Simulation summary

[HSE] polar orthorhombic (Pca21) Hf0.5Zr0.5O2 with Ge on 6.25% of the cation sites and Ti on 6.25% of the cation sites, no applied stress, one SQS realization with cell contents Hf14Zr14Ge2Ti2O64 (remark: not checked against measurements; the polar phase is strongly distorted): orientationally averaged ε_∞ = 4.53
[r²SCAN] cubic copper [Fm-3m], substrate-free layer, 0.41 nm thick, parallel to the (111) plane, 2 ML thick: density of states at the Fermi level = 0.311 states/(eV atom)
[ωB97X-D3(BJ)] gaseous OsH⁺, quintet, cation of: osmium monohydride: ZPE = 0.140 eV, harmonic vibrational frequency = 2259 cm⁻¹
[r2SCAN+rVV10] S substituting for Al at the coincidence interface of NiAl(110) with two sheets of graphene, solute density one per 1.04 nm², 9:20 coincidence cell, 30° rotation, graphene strained by 0.8% and -1.2% (remark: not checked against measurements; an idealized interface, with no sites tried inside the graphene): bulk-to-free-surface segregation energy of a substitutional solute, bulk NiAl to NiAl fracture surface (negative ⇒ segregation favoured) = -2.06 eV
[ωB97M-V//ωB97X-D3(BJ)] NH2 elimination from gaseous CoF2(NH2)⁺ yielding CoF2⁺ (remark: not checked against measurements; a ground state's spin is unsure): dissociation energy at 0 K = 2.65 eV
[r2SCAN-D4//ωB97X-D3(BJ)] the gas-phase ion-pair formation e⁻ + SiH2(OH2) → SiH(OH2)⁺ + H⁻ + e⁻ (remark: not checked against measurements): thermochemical threshold E_th(0 K) = 9.08 eV
[ωB97X-D3(BJ)] gaseous WF5(OiPr)⁺, doublet, cation of: pentafluoro(isopropoxo)tungsten (remark: the ion is at best metastable): Hirshfeld partial charge on tungsten = 1.06 e, least positive Hirshfeld partial charge among the fluorine atoms = -0.14 e, most positive F net atomic charge by Hirshfeld partitioning = -0.08 e, Hirshfeld charge on the isopropoxide ligand = 0.53 e, Hirshfeld atomic spin population of tungsten = 0.01, lowest Hirshfeld spin population among the fluorine atoms = 0.00
[transition-state theory on rev-vdW-DF2//r2SCAN+rVV10] Cu2O(100) with 5.6 bridging OH per 100 Å² (model for the native oxide on copper), reaction O-H* + SiMe3(NMe2) → O-SiMe3* + HNMe2 (SiMe3(NMe2) = (dimethylamino)trimethylsilane), 1.43 nm² periodic slab, gas held at 10 Pa (remark: not checked against measurements): Arrhenius-form activation energy for release of the gaseous product from the surface at 250 °C = 0.53 eV, log10 k_des (k_des in s⁻¹) for the gaseous product at 250 °C = 11.7
[ωB97M-V//ωB97X-D3(BJ)] abstraction reaction TaF5 + CH3 → TaF4 + CH3F in the gas phase: quantum tunnelling correction factor at 100 °C from the Eckart model for the highest transition state = 2.2, quantum tunnelling correction factor at 200 °C from the Eckart model for the highest transition state = 1.6, quantum tunnelling correction factor at 300 °C from the Eckart model for the highest transition state = 1.4, quantum tunnelling correction factor at 400 °C from the Eckart model for the highest transition state = 1.3
[PBE0-D3(BJ) on r2SCAN+rVV10 geometries] fluorosilicate glass (SiOF) with 7% F (modelled as Si36F8O68), reaction Si-F + NH3 → Si-NH2 + HF of one molecule with one Si-F bond, at one 1.58 Å bond picked for a low transition state, with the attacked Si bonded to F at 1.58, O at 1.60, O at 1.61 and O at 1.62 Å, and the leaving F to Si at 1.58 Å, the 2nd of 2 such (remark: barely checked against measurements; the glass is a bond-switching model; other bonds change too; probably about 0.2 eV too low, to judge by coupled cluster on molecules; the highest of 2 saddles): energy of the activated complex relative to the free gas and the bare glass = 0.56 eV, activation energy E_a from the lowest-energy pre-reaction state at the bond = 1.02 eV
[r2SCAN+rVV10//rev-vdW-DF2] elementary step *Al(CH₃)₃Cl + *RhCl₂ → *Al(CH₃)₂Cl + *Rh(CH₃)Cl₂ on the Rh(111) surface (remark: this method puts whole depositions too far uphill; a pose with a barely broken bond is lower; the slab's lower magnetic state isn't used): reaction energy with each species adsorbed separately = -1.32 eV
[optB88-vdW//rev-vdW-DF2] reaction Sc(acac)2* → Sc(acac)* + acac* on Sc/Si-terminated ScSi(010) (axes c < a < b), acac: acetylacetonate (remark: this method puts whole depositions too far uphill; the program warned about an electronic state): reaction energy with each species adsorbed separately = 1.95 eV